DFT results

| formula | space group | theory | remark | result |
|---|---|---|---|---|
| Ba₂SeH₂ | P3̄m1, #164 | LDA | - | hole mass (harmonic mean over directions) 0.554 m_e; shear modulus (Hill average) 19.49 GPa; Young's modulus (Hill average) 49.73 GPa; elastic constant C11 60.66 GPa; elastic constant C12 21.63 GPa |
| Cs₂ScBiTe₄ | P2/m, #10 | HSE | doubtful | hole mass (harmonic mean over directions) 0.340 m_e |